DFT results

[mTASK] Na2TiGeO5 [P4/nmm], neutral H interstitial, 36-atom cell: net spin moment of the cell = 1 μB
[DFT-HSE06] Ag₂In₃Bi [Fmm2, no. 42], (1 1 0) facet, film thickness 9.9 Å: theoretical band gap = 0.00 eV